First-principles data

amorphous phase of In-Ga-Zn-O with 3:1:2 cation stoichiometry, In atom (bonded to 6 O at 2.09 to 2.35 Å), defect-free, quenched sample 7 by HSE06 on r²SCAN geometries (remark: such values missed their lab check, which had only other elements; a learned potential made the glass) => ¹¹⁵In C_Q -297 MHz
bare amorphous InGaZnO4, surface In atom (bonded to 4 O, and to I of the adsorbate; 1.1 Å below the adsorbate-free surface's top heavy atom) beside intact adsorbed SiH2I2, coverage 0.86 per nm² by r²SCAN ΔSCF on r²SCAN+rVV10 geometries (remark: its lab check passed, but had no case like this; one small patch, and a learned potential made the glass; its calibration, in a metal, may not carry over; at best metastable, as a reacted form is lower) => In 3d5/2 BE (vs. E$_{vac}$ of the adsorbate-free surface, one-point calibration to experiment) 450.00 eV
gas-phase dissociation Ta(NtBu) → Ta + NtBu by B2GP-PLYP-D3(BJ)//ωB97X-D3(BJ) (remark: not checked against measurements; an atom's spin-orbit lowering may be too small) => bond cleavage energy at 0 K 6.04 eV
gas-phase reaction Hf(CH3O)(MeCp)2(CH3) + SiH3OH → Hf(OSiH3)(CH3O)(MeCp)2 + CH4, second reactant: a molecular model of a lone silanol, in its smallest model; surface modeled: silica by ωB97X-D3(BJ) => newly formed Hf–O bond distance in product 1 2.01 Å, Mayer bond order (MBO) of the newly formed Hf–O bond in the first product 0.85, q_Hf (Hirshfeld, product 1) 0.62 e, length of the newly formed H–C bond in the second product 1.10 Å, Mayer bond order of the new H-C bond in the second product 1.00
beta-Ga$_{2}$O$_{3}$, Ga-site Ca ($\mathrm{Ca_{Ga}}$), octahedral Ga site, charge -1 by DFT (PBEsol) => shortest Ca–O interatomic distance 2.16 Å, spring constant for stretching between calcium and the closest oxygen atom 6.9 eV/Å², Ca–O distance (2nd to 3rd nearest O atoms) 2.19 Å, radial force constant k$_{r}$ between Ca and each of the 2nd to 3rd closest neighbouring O atoms 5.8 eV/Å², separation between calcium and its 4th closest neighboring oxygen atom 2.27 Å, k$_{stretch}$(Ca–O) for the 4th nearest O 3.9 eV/Å²
Al adatom layer on Al-terminated Al$_{3}$Ti(110), 1.4 nm² cell by optB88-vdW//rev-vdW-DF2 (remark: not checked against measurements) => integral formation energy per adsorbate at 0.7 nm⁻², Al(s) reference 0.00 eV, integral formation energy per adsorbate at 2.1 nm⁻², Al(s) reference -0.01 eV, integral formation energy per adsorbate at 4.3 nm⁻², Al(s) reference -0.05 eV, integral formation energy per adsorbate at 6.4 nm⁻², Al(s) reference -0.04 eV, integral formation energy per adsorbate at 17.1 nm⁻², Al(s) reference -0.03 eV
reaction AlH(acac)* → Al(acac)* + H* on Mo(110), acac: acetylacetonate by harmonic transition-state theory on r²SCAN+rVV10//rev-vdW-DF2 (remark: the same calculation in rev-vdW-DF2 missed its lab check on barriers; no saddle, as the path falls straight to the products) => log10 k$_{f}$(200 °C) in s⁻¹ 11.9, log10 k$_{f}$(300 °C) in s⁻¹ 12.0, log10 k$_{f}$(400 °C) in s⁻¹ 12.2, log₁₀(k_−1/s⁻¹), reverse step, per site with θ = 1 for each reacting adsorbate, T = 300 °C 9.4
freestanding (101)-oriented ZrO$_{2}$ thin film 8 cation layers thick, cut from the ferroelectric orthorhombic Pca2_1 phase, polar axis c, with 1 × (O replaced by N on the positive face and H⁺ added on the negative face) per 37 Å² cell by r²SCAN+rVV10 (remark: not checked against measurements) => effective coordination number CN_eff for cation plane 7, starting from the surface with positive polarization charge 6.4, effective coordination number CN_eff for cation plane 8, starting from the surface with positive polarization charge 5.0
gaseous SnHMe3, name: hydridotrimethyltin by ωB97M-V//ωB97X-D3(BJ) => carbon 2p content of the orbital vacated by vertical electron removal 69 %, tin 5p content of the orbital vacated by vertical electron removal 19 %, hydrogen 1s content of the orbital vacated by vertical electron removal 7 %, RMS radius of the orbital vacated by vertical ionization 2.0 Å
(0001)-oriented β-Si$_{3}$N$_{4}$ with 6.0 NH$_{2}$ and 6.0 NH surface species per nm², band of the antisymmetric N-H stretch of weakly hydrogen-bonded NH2 bonded to Si (3 modes per cell) at the reacting site after the step N-H* + SiMe3(NMe2) → N-SiMe2(NMe2)* + CH4, 1.5 nm² cell by r²SCAN+rVV10 (remark: such values missed their lab check in r2SCAN+rVV10; the product may have lower forms) => lowest harmonic frequency in the band 3590 cm⁻¹, highest harmonic normal-mode frequency within the band 3616 cm⁻¹, harmonic vibrational wavenumber for light polarised along the surface normal 3609 cm⁻¹, harmonic frequency for in-plane polarization 3604 cm⁻¹
electron-induced dipolar dissociation of gaseous WClBr into Br⁻ and WCl⁺ by B2GP-PLYP-D3(BJ)//ωB97X-D3(BJ) (remark: not checked against measurements; a ground state's spin is unsure) => thermochemical threshold at 0 K 8.62 eV
bare (010) surface of NiSi (space group Pnma, b < a and b < c), surface Si atom (bonded to 4 Ni and Si, and to C of the adsorbate; level with the adsorbate-free surface's top heavy atom) beside intact adsorbed HCOOH, coverage 0.89 per nm² by r²SCAN ΔSCF on r²SCAN+rVV10 geometries (remark: its lab check passed, but had no case like this; the thin slab distorts; the surface is metastable, as it has a lower form) => binding energy of the Si 2p3/2 photoemission line (zero at the Fermi level, calibrated using one measured line) 99.20 eV, silicon 2p3/2 core-electron binding energy shift (ΔCEBE) from the same level in the substrate -0.37 eV, initial-state Si 2p3/2 chemical shift referenced to the substrate signal -0.36 eV, final-state component of the Si 2p3/2 CLS (referenced to the substrate line) -0.01 eV
amorphous phase of In-Ga-Zn-O with 4:2:3 cation stoichiometry, O atom (bonded to 1 In, 1 Ga and 2 Zn at 1.84 to 2.21 Å), defect-free, quenched sample 1 by r2SCAN meta-GGA (remark: such values missed their lab check; a learned potential made the glass) => nuclear quadrupole coupling constant C_Q of ¹⁷O -2.00 MHz, electric field gradient asymmetry parameter 0.73
gas-phase dissociation Si(nBu)Cl3 → Si(nBu)Cl2 + Cl by ωB97M-V//ωB97X-D3(BJ) (remark: not checked against measurements) => bond cleavage energy at 0 K 4.89 eV
protonolysis reaction SiH₂Cl₂(g) + (CH₃)₂NNH₂(g) → SiHCl₂NHN(CH₃)₂(g) + H₂(g) by PBE0-D3(BJ)//ωB97X-D3(BJ) (remark: the same calculation in ωB97M-V missed its lab check on activation energies) => activation enthalpy at 298 K relative to the separated reactants on the singlet surface 123.5 kJ mol⁻¹
gas-phase reaction MoO2Cl2(NH3) → MoO2Cl2 + NH3 by ωB97M(2)//PBE0-D3(BJ) (remark: this method missed its lab check) => DH_298 (bond dissociation enthalpy) 67.1 kJ mol⁻¹
Ga vacancy near the interface of Al2O3 on GaN(0001), 0.8 Å into the GaN from interface 1, the Ga face, (0001), of GaN against Al2O3, at a site bonded to 3 N + 1 O by HSE06 hybrid DFT (remark: one site in one model; a metastable level; includes a wider rearrangement of the stack; not converged with the cell's size; this method missed its lab check) => -1/-2 trap level above the GaN valence band edge 1.67 eV, trap level (-1/-2) below E$_{C}$ of GaN 1.54 eV, thermodynamic charge-state transition energy (-1/-2) measured from the valence band top of amorphous Al$_{2}$O$_{3}$ 2.08 eV, E$_{CBM}$(a-Al$_{2}$O$_{3}$) − ε(-1/-2) 3.35 eV
hexagonal WC (space group No. 187), freestanding [2$\bar{1}$$\bar{1}$0]-oriented nanowire, 0.6 nm in diameter,, 8 atoms per repeat, as W4C4 by r2SCAN meta-GGA => electronic density of states at the Fermi energy, N(E$_{F}$) 0.369 states/(eV atom)
neutral F atom interacting with a second neutral F atom in vacuum, lowest electronic state found, head-on collision, by centre-of-mass energy by scalar-relativistic MP2 (remark: not checked against measurements) => r$_{min}$ at 1 eV 1.112 Å, r$_{min}$ at 3 eV 1.051 Å, r$_{min}$ at 10 eV 0.935 Å, r$_{min}$ at 30 eV 0.792 Å, r$_{min}$ at 100 eV 0.614 Å, r$_{min}$ at 1000 eV 0.2804 Å
amorphous HfSiO4, reaction Hf-O + HCl → Hf-Cl + H-O of one molecule with one Hf-O bond, at one 2.11 Å bond picked as typical, with the attacked Hf bonded to 6 O, and the leaving O to 1 Si and 2 Hf at angles of 92° and 135° to the bond by transition-state theory on r²SCAN+rVV10 (remark: not checked against measurements; a learned potential made the glass; the search is unsure in glasses with a metal; the attacked bond doesn't fully break; no tunnelling or back reaction) => decadic logarithm of the rate coefficient in s⁻¹ for a molecule in the site neighbouring the bond at 400 °C 12.9, log10(r/s⁻¹) for the per-bond rate r at 400 °C and an equilibrium gas pressure of 1 bar -2.6, decadic logarithm of the rate coefficient in s⁻¹ for a molecule in the site neighbouring the bond at 900 °C 13.1, log10(r/s⁻¹) for the per-bond rate r at 900 °C and an equilibrium gas pressure of 1 bar 1.0
NH(ads) on CoSi$_{2}$(110), mixed Co–Si termination, 1.21 nm² cell by rev-vdW-DF2 (remark: the surface itself rearranges) => electron work function at a surface coverage of 8.2 nm⁻² 3.25 eV, Δq$_{Bader}$ per adsorbate (mean, negative for electron gain) at 8.2 nm⁻² -1.48 e, electron work function at a surface coverage of 9.1 nm⁻² 3.36 eV, Δq$_{Bader}$ per adsorbate (mean, negative for electron gain) at 9.1 nm⁻² -1.46 e, electron work function at a surface coverage of 9.9 nm⁻² 3.21 eV, Δq$_{Bader}$ per adsorbate (mean, negative for electron gain) at 9.9 nm⁻² -1.46 e
monoclinic HfZrO$_{4}$ (space group No. 7), $\mathrm{Ga_{i}}$ diffusion, an ordered alloy, path: the lowest for long-range travel along one line, charge +1 by r2SCAN meta-GGA (remark: a rival form or path lies close; it may have changed its form; not checked against measurements) => activation energy for migration under +2% biaxial strain in the (001) plane 1.160 eV
reaction Al(N(CH3)2)2(EtCp)* → Al(N(CH3)2)2* + (EtCp)* on Al/Ir-terminated IrAl(110) by r²SCAN+rVV10//rev-vdW-DF2 (remark: the same calculation in rev-vdW-DF2 missed its lab check) => energy barrier for the surface reaction from the adsorbed initial state 0.81 eV, transition-state energy relative to the gas-phase reactant -3.38 eV
non-plasma ALD of iridium on (111)-oriented iridium with NH$_{3}$ dosed after each (MeCp)Ir(CHD) pulse, doses: 10 Pa for 2 s then 100 Pa for 10 s, with 5 s purges, chd: 1,3-cyclohexadiene by a mean-field microkinetic model on optB88-vdW//rev-vdW-DF2 (worse than guessing on published processes) (remark: this model missed its lab check; the model has no sink for the precursor's carbon, so any that stays limits growth; self-limited growth) => net growth per cycle (GPC) of Ir at 400 °C 2.3 atoms/nm²